DFT results

Within ωB97X-D3(BJ), the reactant adduct in the vapor-phase ligand-exchange step IrCl3 + Al(C2H5)3 → Ir(C2H5)Cl2 + Al(C2H5)2Cl (triplet multiplicity) is found to have a MBO of the extra Ir–H bond between the two reactants of 0.21, a net Hirshfeld charge on the first reactant moiety of -0.31 e and a net spin population on the first reactant fragment of 1.07.